* GaN: GaN with 1 C, 1 O and 1 H added, and 2 Ga and 1 N removed, structure 46d2ba: r²SCAN energy difference ΔE with respect to the starting configuration -0.51 eV